[DFT-r2SCAN] heavily F-doped ZnO (P6₃mc) at a doping level of 5.9×10²⁰ cm⁻³ (1.39% of O replaced), periodic charge-neutral doping, pristine r2SCAN lattice constants, SOC not included (remark: not checked against measurements): electron–dopant coupling strength (RMS matrix element × cell volume, Δk = 0.40 Å⁻¹, 0.54 eV from the CB edge) = 67 eV Å³